Calculated properties

Sc2NiIrIn4 (Amm2, no. 38) | r²SCAN | elastic stiffness constant C44: 33.6 GPa | elastic stiffness constant C55: 53.8 GPa | elastic stiffness constant C66: 77.2 GPa
MgScZr2N4 (Imma, no. 74) | r²SCAN | elastic stiffness constant C44: 173 GPa | elastic stiffness constant C55: 169 GPa | elastic stiffness constant C66: 144 GPa
MgNb2Se4 (C2/m, no. 12) | r²SCAN | elastic stiffness constant C44: 54.7 GPa | elastic stiffness constant C55: 40.1 GPa | elastic stiffness constant C66: 24.7 GPa | elastic stiffness constant C15: -6.4 GPa | elastic stiffness constant C25: 5.7 GPa | elastic stiffness constant C35: -7.4 GPa
C4H6Cl2N2OV (P-1, no. 2) | r2SCAN+rVV10 | elastic stiffness constant C45: 8.0 GPa | elastic stiffness constant C46: -3.5 GPa | elastic stiffness constant C56: -2.1 GPa
ScAgZn4 (P6/mmm, no. 191) | r²SCAN | elastic stiffness constant C11: 176 GPa | elastic stiffness constant C12: 63.2 GPa | elastic stiffness constant C13: 56.9 GPa | elastic stiffness constant C33: 127 GPa | elastic stiffness constant C44: 31.0 GPa
Ni6CuGa5 (Cmmm) | r²SCAN | elastic stiffness constant C44: 105 GPa | elastic stiffness constant C55: 109 GPa | elastic stiffness constant C66: 15.1 GPa
C12H24MgO2 (P-1, no. 2) | r2SCAN+rVV10 | elastic stiffness constant C24: 0.0 GPa | elastic stiffness constant C25: 2.6 GPa | elastic stiffness constant C26: 0.4 GPa | elastic stiffness constant C34: -1.4 GPa | elastic stiffness constant C35: -1.6 GPa | elastic stiffness constant C36: -2.6 GPa
MgZr3N (Pmmm, no. 47) | r²SCAN | elastic stiffness constant C44: 64.2 GPa | elastic stiffness constant C55: 7.1 GPa | elastic stiffness constant C66: 73.8 GPa